* LaMo2O6 (space group P21): r²SCAN+DMFT at 600 K, paramagnetic maximum DMFT instantaneous local moment √⟨m_z²⟩ 2.15 μB, DMFT long-time local moment along one axis in the paramagnetic state, maximum over sites 1.80 μB
* CoB₂O₄ (space group P1): PBEsol+DMFT at 600 K, paramagnetic maximum DMFT instantaneous local moment √⟨m_z²⟩ 2.93 μB, DMFT long-time local moment along one axis in the paramagnetic state, maximum over sites 2.91 μB, Eg (DMFT, paramagnetic) 5.0 eV
* Ca4RuO6 (space group R-3c): PBEsol+DMFT at 600 K, paramagnetic maximum DMFT instantaneous local moment √⟨m_z²⟩ 2.04 μB, DMFT long-time local moment along one axis in the paramagnetic state, maximum over sites 1.67 μB, Eg (DMFT, paramagnetic) 0.5 eV
* Sr₂MnZrO₆ (space group Fm3̄m): PBEsol+DMFT at 600 K, paramagnetic maximum DMFT instantaneous local moment √⟨m_z²⟩ 3.16 μB, DMFT long-time local moment along one axis in the paramagnetic state, maximum over sites 2.96 μB, Eg (DMFT, paramagnetic) 2.8 eV